Simulation summary

We ran optB88-vdW//r2SCAN+rVV10 on the reaction CHO2* → H* + CO2 at a full inhibitor layer of HCOOH (bound by HCOOH → CHO2* + ½ H2; 6.7 per nm²) on clean Cu(111) (slab cell with a surface area of 1.48 nm²) (remark: r2SCAN+rVV10 missed its lab check on layers' densities and losses; a higher saddle may lie on the way; other bonds change too) and found that its E_a is 0.91 eV.

We ran DD-PBE0 on oxygen vacancy point defect in non-crystalline Ga2O3 (E_F − E_CBM = 0, Δμ = 0 with respect to ½O2) (remark: a learned potential made the glass; not checked against measurements) and found that its SD over samples of E_f,min + E_m,LR, q = +2 is 0.31 eV.

We ran rev-vdW-DF2 on TiBr2* + H* → TiBr* + HBr* on TiN(100) (N/Ti termination) (remark: this method missed its lab check; freeing the products takes more than this barrier; probably too high; only an estimate, as no saddle converged; a reactant or product has no intact minimum) and found that its E_TS − E_IS, with the reactants adsorbed separately as the initial state is 2.53 eV.

We ran transition-state theory on r2SCAN+rVV10 on the reaction Ru(CO)3(tmm·H)* + H2 → RuH(CO)3* + tmm·H2 on O-bound Ru(CO)3(TMM·H) complex from the reaction of Ru(TMM)(CO)3 (TMM = trimethylenemethane) with surface O-H on amorphous SiO2 having 4.1 OH per nm² (supercell area 1.45 nm², p_gas = 10 Pa) (remark: not checked against measurements; one patch of a glass that a learned potential made; the slab has a lower form) and found that its Arrhenius activation energy for reaction from the adsorbed state (250 °C) is 1.16 eV, its log10 A (s⁻¹), reaction from the adsorbed state, 250 °C is 11.9, its log10 of the first-order rate constant for reaction of the adsorbed species, in s⁻¹, at 250 °C is 0.8, its log10 k_r (reverse reaction, k_r in s⁻¹) at 250 °C is 5.6, its Arrhenius activation energy of the gaseous product's desorption step, 250 °C is 0.43 eV and its log10(A_des / s⁻¹) for the gaseous product at 250 °C is 16.0.

We ran ωB97M-V//r2SCAN+rVV10 on the reaction HfCl3* + F* + SiCl4(g) → HfCl4* + SiFCl3(g) at a top Hf atom (originally bonded to 6 F) on amorphous HfOF2 model (A = 1.39 nm² per surface cell) (remark: not checked against measurements; a state may be metastable; one site of one small amorphous model) and found that its ΔE_rxn for the ligand-uptake step is 0.09 eV.

When an In atom (bonded to 4 O at 2.03 to 2.09 Å) in underdense amorphous InGaZnO4 of density 4.75 g/cm³ (quenched sample no. 4, free of defects) is calculated with DFT-r2SCAN (remark: such values missed their lab check, which had only other elements; a learned potential made the glass), the ¹¹⁵In NMR quadrupolar coupling parameter C_Q is 170 MHz and the η_Q is 0.38.

When the reaction 4/3 RhAl(s) + RhCp(CO)2(g) → 2/3 Al2O3(s) + 7/3 Rh(s) + 23/4 C(s) + 5/4 CH4(g) is calculated with r2SCAN+rVV10//rev-vdW-DF2 (remark: this method missed its lab check, putting depositions too far uphill), the ΔE_elec of reaction is -7.96 eV, the Gibbs free energy change at 200 °C for gaseous reactants and products each at 1 bar is -7.38 eV, the Gibbs free energy change at 300 °C for gaseous reactants and products each at 1 bar is -7.26 eV and the Gibbs free energy change at 400 °C for gaseous reactants and products each at 1 bar is -7.13 eV.

We ran r2SCAN-D4//ωB97X-D3(BJ) on the gas-phase ion-pair formation e⁻ + Zn(tBu) → Zn⁺ + tBu⁻ + e⁻ (remark: not checked against measurements) and found that its 0 K thermochemical limit for the reaction is 9.93 eV.

When carbon atoms randomly occupying nitrogen lattice sites in cubic zirconium mononitride in Fm-3m, no. 225 (c = 5.8/100 per lattice site, or 12% relative to N sites only) is calculated with LDA on PBEsol geometries, the DOS at E_F is 0.34 states/(eV atom).

When Ga–As bond oxidation in Ga(OH)2(H2O)-AsH2 (GaAs cluster model) by aqueous Br2 (stepwise oxidation mechanism, 3 additional explicit waters, etchant concentration 1 mol/L) is calculated with ωB97M-V/C-PCM//B3LYP-D4 (remark: this method missed its lab check; no saddle was found, so a constrained structure stands in for it; includes the metal's uptake of water; the metal may hold too few waters), the Gibbs energy of the first transition state relative to the separated reactants (As-Br forms and Br-Br breaks, 25 °C) is 3.9 kJ/mol.

We ran HSE06 on r2SCAN geometries on an O atom (bonded to 4 In; 3.53 Å from the defect) at an O vacancy (charge 0; the missing O was bonded to 3 In; nearest metals In at 1.7 Å, In at 2.1 Å, In at 2.1 Å, In at 3.1 Å and In at 3.6 Å) in amorphous In-Ga-Zn-O (In:Ga:Zn = 10:1:1) (remark: such values missed their lab check; a learned potential made the glass) and found that its oxygen-17 quadrupolar coupling C_Q is 3.04 MHz.

We ran PBE0-D3(BJ)//ωB97X-D3(BJ) on the gas-phase ion-pair dissociation e⁻ + PH2Br → PH2⁺ + Br⁻ + e⁻ (remark: not checked against measurements) and found that its 0 K thermochemical limit for the reaction is 9.47 eV.

When the gas-phase reaction [ZnH(OtBu)]2 → 2 ZnH(OtBu) is calculated with ωB97M-V//PBE0-D3(BJ) (remark: not checked against measurements), the ΔH_298K of dissociation is 170.4 kJ mol⁻¹, the Δ_rG (298 K, 1 bar) is 115 kJ mol⁻¹, the Δ_rG (500 K, 1 bar) is 76 kJ mol⁻¹ and the Δ_rG (700 K, 1 bar) is 37 kJ mol⁻¹.

We ran DD-PBE0 on N on O's site in amorphous In-Ga-Zn oxide (In:Ga:Zn = 1:1:2) (at an O site originally bonded to Ga at 1.86 Å, Ga at 1.88 Å, Zn at 1.99 Å) (remark: a learned potential made the glass; not checked against measurements, and a related check on crystals missed; a single hole may be bound too weakly; one site in one model; includes a lasting rearrangement of the glass) and found that its effective correlation energy U is 0.87 eV.

We ran HSE06 on r2SCAN geometries on a Zn atom (neighbours O at 1.92, 1.96, 2.05 and 2.11 Å; H at 2.23 Å; nearest metal Zn at 2.97 Å; 2.23 Å from the defect) at interstitial H (charge 0; as H on metal; nearest metals Zn at 1.7 Å, Zn at 2.2 Å, Zn at 2.6 Å, In at 2.6 Å and Zn at 2.6 Å) in amorphous In-Zn-O with In:Zn = 1:5 (remark: a learned potential made the glass; this form is never the stable one in HSE06) and found that its s-orbital spin population in the atom's PAW sphere is -0.005 electrons, its p-projected spin density integrated over the atomic PAW sphere is -0.003 electrons and its d-projected spin population within the atomic PAW sphere is 0.008 electrons.

When a Si atom (bonded to 4 Si at 2.35 to 2.37 Å; 3.3 Å from the defect's centre; 4.6 Å into the Si from the interface) at interstitial H (charge +1; 1.4 Å into the Si from the interface) in a stack of SiO2/Si(110) interface is calculated with HSE06 ΔSCF (remark: atoms' shifts narrowly missed their lab check; one small model of the interface; the frozen core made Si's shifts 12% too large in test molecules), the ΔE_B(Si 2p) relative to the same atom in the defect-free system is 0.47 eV.

When Al in place of one Ir atom 4.4 Å below the Al/Ir-terminated IrAl(110) surface is calculated with r2SCAN+rVV10 on rescaled rev-vdW-DF2 geometries (remark: the same calculation in rev-vdW-DF2 missed its lab check on pure metals), the reaction energy ΔE for host + Al(s) → Al-substituted host + Ir(s) is 1.97 eV.

When the reaction N2H4* → 2 NH2* on Ru(0001) precovered with 1.3 (Cp) per nm² (1.59 nm² cell) is calculated with r2SCAN+rVV10//rev-vdW-DF2 (remark: not checked against measurements), the reaction energy E_rxn, non-interacting separate adsorbates is -2.00 eV.

We ran RPBE//rev-vdW-DF2 on atomic F adsorbed on Si-terminated ZrSi2(021) (axes c < a < b) (remark: the same calculation in rev-vdW-DF2 missed its lab check) and found that its surface binding energy of the adsorbate, E_b (negative if bound) is -4.86 eV and its formation energy referenced to gas-phase HF and H2 is -1.18 eV.

We ran DFT-r2SCAN on the Σ51 (117)[1-10] symmetric tilt grain boundary in fluorite NiSi2 (remark: not checked against measurements; a lower structure may exist; may depend on the cell's size) and found that its interfacial work of separation is 2.47 J/m².

When an O atom (bonded to 2 Ga and 1 Zn at 1.85 to 2.10 Å) in amorphous Ga-Zn-O with Ga:Zn = 1:1 (quenched sample no. 2, free of defects) is calculated with DFT-r2SCAN (remark: such values missed their lab check; a learned potential made the glass), the oxygen-17 quadrupolar coupling C_Q is 5.33 MHz and the η_Q is 0.50.

When O_i-O_i in 4H-silicon carbide (4H polytype, charge -2, Cs symmetry, local vibrational mode: the only one found about its light atoms, an asymmetric C-O-Si stretch) is calculated with HSE06 at r2SCAN's lattice, the ν_harm is 1201 cm⁻¹.

When the reaction Hf* + 4 F* + 2 CO(g) → Hf vacancy + HfF4(CO)2(g) at a top Hf atom (originally bonded to 5 F and 1 O) on amorphous HfO2 with 6.7 F per nm² (1.19 nm² cell) is calculated with RPBE//r2SCAN+rVV10 (remark: not checked against measurements; one patch of a glass that a learned potential made; the surface is metastable, as it has a lower form), the energy of the overall reaction per atom removed is 1.37 eV.

We ran RPBE on Ir(111) with Pd on 1/4 of the lattice sites of the first layer (remark: the added element's arrangement is assumed) and found that its vacuum work function is 5.23 eV.

When F⁻-induced Si–N bond scission in Si(NH2)(OH)2-NHSiH3 (a cluster representing silicon nitride) in water (1 M etchant, 3 more waters treated explicitly, associative channel) is calculated with PBE0-D3(BJ)/SMD//B3LYP-D4 (remark: this method missed its lab check), the Gibbs free energy of the reactant complex relative to the separated reactants at 25 °C is 14.6 kJ mol⁻¹, the Gibbs free energy of the first transition state (Si-F bond formation) relative to the separated reactants at 25 °C is 47.7 kJ mol⁻¹, the G(first intermediate, adduct) − G(separated reactants) at 25 °C is 37.8 kJ mol⁻¹, the Gibbs free energy of the second transition state (H transfer) relative to the separated reactants at 25 °C is 65.3 kJ mol⁻¹, the relative Gibbs energy of the adduct INT2 (25 °C, separated reactants as zero) is 59.5 kJ mol⁻¹ and the ΔG(TS3, H transfer) vs. separated reactants at 25 °C is 61.5 kJ mol⁻¹.

When wurtzite Al0.75Sc0.25N alloyed with Ca and Zr at 4.17% and 4.17% of the cation sites, respectively (0 GPa, one Al32Sc12Zr2Ca2N48 quasirandom supercell, spatially uniform +P to −P switching through P6_3/mmc) is calculated with DFT (LDA) (remark: the same calculation in r2SCAN+rVV10 missed its lab check; real films switch at far lower fields), the forward intrinsic coercive field (maximum-slope estimate from the switching path) is 10.3 MV/cm and the intrinsic switching field from the maximum slope of the energy path, backward is 8.5 MV/cm.

We ran RPBE//rev-vdW-DF2 on the reaction SiH3Cl* → SiH2Cl* + H* on Si-terminated CoSi2(111) precovered with 5.4 SiCl per nm² (lateral cell area: 1.12 nm²) (remark: any barrier to entering the layer is left out; DFT didn't follow the whole path) and found that its TS energy vs. gas-phase reactant is 1.11 eV.

We ran PBEsol (partly with r2SCAN force constants) + T-matrix and Boltzmann transport on the point defect Re_Al in alpha-aluminum oxide in R-3c, no. 167 (charge state +1, 3 unpaired electrons, free-carrier scattering neglected, defect concentration 1 × 10²⁰ cm⁻³, directionally averaged) (remark: the same calculation in r2SCAN missed its lab check on dopants that give free carriers; the defect's scattering is probably a little low; leaves out scattering by the defect's spin or reorientation; may not be converged in the phonon mesh) and found that its lattice thermal conductivity suppression (1 − κ_L/κ_L,0) at room temperature is 34 % and its 300 K thermal resistivity rise due to defects is 14 m K/kW.

When the gas-phase dissociative electron attachment e⁻ + ZnMe(NiPr2) → Zn(NiPr2) + CH3⁻ is calculated with ωB97M-V//ωB97X-D3(BJ) (remark: not checked against measurements), the 0 K thermochemical limit for the reaction is 3.26 eV.

We ran r2SCAN + T-matrix and Boltzmann transport on the point defect Y_B in c-boron arsenide (q = 0, Y displaced into an interstitial–vacancy-like geometry, n_def = 1 × 10²⁰ cm⁻³) (remark: this method missed its lab check) and found that its average inverse relaxation time for phonon-defect scattering at 1.5 THz (force-constant change ΔK only) is 1.1 ns⁻¹, its average inverse relaxation time for phonon-defect scattering at 2 THz (force-constant change ΔK only) is 4.0 ns⁻¹, its average inverse relaxation time for phonon-defect scattering at 3 THz (force-constant change ΔK only) is 150 ns⁻¹, its average inverse relaxation time for phonon-defect scattering at 4 THz (force-constant change ΔK only) is 130 ns⁻¹, its average inverse relaxation time for phonon-defect scattering at 6 THz (force-constant change ΔK only) is 90 ns⁻¹ and its average inverse relaxation time for phonon-defect scattering at 8 THz (force-constant change ΔK only) is 91 ns⁻¹.

We ran r2SCAN+rVV10 on the etch step (*Ge)2(*GeH)GeH + HF(g) + H2O(g) → (*Ge)2(*GeH)GeF + H2(g) + H2O(g) (HF replacing H, with H2O as the proton's relay) on Ge(100)(2×1) with two H atoms per dimer (one on each Ge) (1.28 nm² slab model) and found that its difference in outward supercell dipole between the transition state and the starting surface (TS minus surface) is 0.03 e Å, its Hirshfeld charge on the reacting Ge atom at the transition state is 0.17 e, its Hirshfeld charge on the reacting F atom at the transition state is -0.25 e, its Hirshfeld charge on the reacting O atom at the transition state is -0.18 e and its outward surface dipole change per cell from before to after the step, with any gas-phase product removed is -0.22 e Å.

We ran transition-state theory on optB88-vdW//r2SCAN+rVV10 on the reaction HfCl4 → HfCl3* + Cl* at a full inhibitor layer of ethanol (bound by EtOH → C2H5O* + ½ H2; 6.7 per nm²) on clean W(110) (supercell area 1.48 nm², p_gas = 10 Pa) (remark: not checked against measurements; a product has no bond to the surface, and might desorb; from a constrained structure, not a true saddle; includes a rearrangement of the surface; the inhibitors move aside, over an unknown barrier; the top may be a constrained point on the way into the layer; with estimated vibrations) and found that its log10 k_r (reverse reaction, k_r in s⁻¹) at 250 °C is -6.7.